Computed values

[PBE+D3(BJ)] Sb2Se3, sheet: valence band maximum below the vacuum level = 5.19 eV
[GGA-PBEsol] PdNi6Al (P4/mmm, tetragonal), -1.6% (001) biaxial strain: magnetic moment per atom = 0.29 Bohr magnetons per atom
[GGA-PBEsol] ZnScAlS4 (R3m, rhombohedral), at a pressure of 4 GPa: volume per atom = 19.0 A^3/atom
[LDA] ordered Al0.5Ga0.5N (P3m1, trigonal) (remark: without LO-TO splitting): highest optical phonon frequency at Γ = 716 cm^-1